Compound & Symmetry & Case & Functional & Remark & Surface energy per unit area [J/m2] \\
\hline
BaPdAl(0001) & P6$_3$/mmc, No. 194 & - & r2SCAN meta-GGA & - & 0.8 \\
NbSn2 & Fddd & (111) surface & r²SCAN+rVV10 & - & 1.4 \\
B2 MgAu & Pm-3m & (221) surface & r2SCAN meta-GGA & - & 1.0 \\
CsBe$_2$BS$_4$(411) & Ima2, No. 46 & - & r²SCAN+rVV10 & - & 0.4 \\
CrBe$_3$(100) & Pm$\bar{3}$m, No. 221 & without spin polarization & DFT (PBE) & - & 3.2 \\
CaPdPtSi$_2$(112) & I4mm, No. 107 & - & r2SCAN meta-GGA & - & 1.1 \\
B2 PdBe & Pm-3m & (100) surface & DFT (PBE) & - & 1.8 \\
Cu$_2$ScS$_2$(01$\bar{1}$1) & P$\bar{3}$m1, No. 164 & - & r²SCAN+rVV10 & - & 0.4 \\
W$_5$Si$_3$(110) & I4/mcm, No. 140 & - & r2SCAN meta-GGA & - & 2.4 \\
TaPt & Cmcm & (110) surface & DFT (PBE) & - & 2.0 \\
Ba$_2$ZnPN(001) & C2/m, No. 12 & - & r²SCAN+rVV10 & - & 0.6 \\
Pt$_3$P$_2$(11$\bar{2}$1) & P6/mmm, No. 191 & - & r2SCAN meta-GGA & - & 0.2 \\
NbBS & R-3m & (0001) surface & r2SCAN meta-GGA & - & 0.0 \\
NbOCl$_3$(010) & Cc, No. 9 & - & r²SCAN+rVV10 & - & 0.2 \\
B2 CoBe(100) & - & without spin polarization & DFT (PBE) & - & 2.7 \\
Cs$_2$YbI$_4$(112) & I4/mmm, No. 139 & - & r²SCAN+rVV10 & may be polar & 0.4 \\
antiperovskite La$_3$InN(110) & - & - & DFT (PBE) & - & 0.9 \\
TiO(SO$_4$) & C2/c, No. 15 & (11$\bar{1}$) slab & r²SCAN+rVV10 & - & 0.6 \\
Pd3AuH2 & Cmmm & (100) surface & r²SCAN+rVV10 & - & 1.4 \\
BaRe$_2$Si$_2$(001) & I4/mmm, No. 139 & - & r2SCAN meta-GGA & - & 0.9 \\
LaCrSe3 & Pnma & (001) surface & r²SCAN+rVV10 & - & 0.9 \\
KNi$_2$As$_2$(11$\bar{2}$) & C2/m, No. 12 & without spin polarization & r2SCAN meta-GGA & - & 0.5 \\
cubic Sc₃AgN & Pm3̄m & (1 0 0)-oriented surface & r2SCAN meta-GGA & - & 1.3 \\
LaIn$_3$(110) & Pm$\bar{3}$m, No. 221 & - & r²SCAN+rVV10 & - & 1.1 \\